Simulation summary

When strontium oxide (SrO2) [Immm, #71] is calculated with DFT-HSE06, the calculated E_g (with SOC) is 4.25 eV.
We ran r²SCAN+rVV10 on gallium bismuth arsenide (Ga8BiAs7) [F-43m, #216] and found that its calculated E_g (with SOC) is 0.00 eV.
When ordered GaAs0.875P0.125 [F-43m, #216] is calculated with DFT-HSE06, the calculated E_g (with SOC) is 1.32 eV, the mass per unit volume is 5.11 g/cm^3 and the energy above the convex hull of competing phases is 4 meV atom⁻¹.
We ran DFT-HSE06 on TiSn9O20 [C2/m] and found that its calculated E_g (with SOC) is 3.26 eV.